DFT results

gas-phase reaction In(CH3)(OH)2 + H2O → In(OH)3 + CH4 / ωB97X-D3(BJ) / entropy change of the reaction at 298 K and 1 bar -24.4 J/(mol K) / ΣZPE(products) − ΣZPE(reactants) 2.0 kJ/mol